Formula & Space group & System & Theory & Result & measured \\
\hline
BaMg$_{2}$In$_{2}$ & I4/mmm & - & r2SCAN+rVV10 & solar-weighted absorptance of a planar surface 43 %; LSPR quality factor −ε′/ε″ (λ = 633 nm) 0.32; R(633 nm) 61 %; light transmittance τ$_{v}$ of a layer of thickness 10 nm under daylight illumination 30 %; 633 nm reflectivity contrast between light polarizations 2 points; intermediate-to-maximum principal plasma frequency ratio 0.81 & - \\
RbIn$_{4}$BrCl$_{4}$ & P4 & - & DFT-HSE06 & calculated band gap 2.33 eV & - \\
TeO$_{2}$ & Pma2 & - & r2SCAN+rVV10 & formation energy from the elements -0.81 eV per atom & TeO2 (tetragonal, P41212): formation enthalpy -316.3 kJ/mol (298 K) \\
CsNbO$_{3}$ & Pbcm & - & DFT-r2SCAN & formation energy from the elements -2.62 eV per atom & - \\
CaNiAl$_{2}$ & Cmcm & - & DFT-PBEsol & net magnetization 0.00 μB per atom & - \\
Li$_{3}$CoNi$_{3}$Al$_{7}$ & R3m & - & DFT-r2SCAN & cell volume per atom 12.2 Å³ per atom & - \\
LaHI$_{2}$ & P6$_{3}$/mmc & - & r2SCAN+D4 & ε(0) 7.4 & - \\
YbMg(CO$_{3}$)$_{2}$ & R$\bar{3}$ & compare: mixture & RPBE & GGA-RPBE atomic volume 11.74 Å³ per atom; ΔE$_{f}$ (RPBE) -1.954 eV per atom & - \\